Calculated properties

PBEsol on HSE06 geometries predicts that Zn on Al's site in wurtzite AlN in P63mc (charge +1, spin 1, about Cs symmetry, nucleus: Al with 4 N at 1.87 to 1.93 Å, 1.93 Å from the atom with the most spin) (remark: the isotropic part lacks core polarization) has a ²⁷Al Fermi contact coupling A_iso of -6.86 MHz and a ²⁷Al anisotropic hyperfine constant b (A∥ = a + 2b) of 0.66 MHz. HSE06 gives Mo on Al's site in α-Al2O3 in R-3c (charge 0, spin 3/2, about C3 symmetry, nucleus: Al with 6 O at 1.84 to 1.97 Å, 2.84 Å from the atom with the most spin, mean of 3 alike) (remark: the isotropic part lacks core polarization) a ²⁷Al Fermi contact coupling A_iso of 2.96 MHz and a ²⁷Al anisotropic hyperfine constant b (A∥ = a + 2b) of 0.71 MHz.